With rev-vdW-DF2, we obtain for the reaction 4/3 RuOF4(g) + 4/3 SiH4(g) → Ru(s) + 1/3 RuO4(g) + 4/3 SiF4(g) + 8/3 H2(g) (remark: this method missed its lab check, putting depositions too far uphill) an electronic energy change of the reaction, ΔE of -11.03 eV, a reaction free energy at 200 °C with each gas at 1 bar of -11.79 eV, a reaction free energy at 300 °C with each gas at 1 bar of -11.93 eV and a reaction free energy at 400 °C with each gas at 1 bar of -12.09 eV.

Calculations on the reaction 2 Ru(tmm)(CO)3(g) + 7 SiH2Cl2(g) → Ru2Si3(s) + 4 SiCl2(g) + 4 C2H2(g) + 6 CO(g) + 6 H2(g) + 6 HCl(g) (tmm: trimethylenemethane) with optB88-vdW//rev-vdW-DF2 (remark: this method missed its lab check, putting depositions too far uphill) yield an electronic energy change of the reaction, ΔE of 21.03 eV, a reaction free energy at 200 °C with each gas at 1 bar of 8.20 eV, a reaction free energy at 300 °C with each gas at 1 bar of 5.84 eV and a reaction free energy at 400 °C with each gas at 1 bar of 3.48 eV.

With rev-vdW-DF2, we obtain for the net reaction MoO<sub>2</sub>Br<sub>2</sub>(gas) + 3 HCOOH(gas) → Mo(solid) + 3 CO<sub>2</sub>(gas) + 2 HBr(gas) + 2 H<sub>2</sub>O(gas) (remark: this method missed its lab check, putting depositions too far uphill) an electronic energy change of the reaction, ΔE of 0.68 eV, a reaction free energy at 200 °C with each gas at 1 bar of -1.28 eV, a reaction free energy at 300 °C with each gas at 1 bar of -1.64 eV and a reaction free energy at 400 °C with each gas at 1 bar of -2.00 eV.

Calculations on the reaction Ni(iPr-dad)2(g) + AlI3(g) → NiAl(s) + 6 C2H2(g) + 4 HCN(g) + 13/2 H2(g) + 3 HI(g) (iPr-dad: 1,4-diisopropyl-1,4-diazabutadiene) with rev-vdW-DF2 (remark: this method missed its lab check, putting depositions too far uphill) yield an electronic energy change of the reaction, ΔE of 25.52 eV, a reaction free energy at 200 °C with each gas at 1 bar of 10.31 eV, a reaction free energy at 300 °C with each gas at 1 bar of 7.70 eV and a reaction free energy at 400 °C with each gas at 1 bar of 5.07 eV.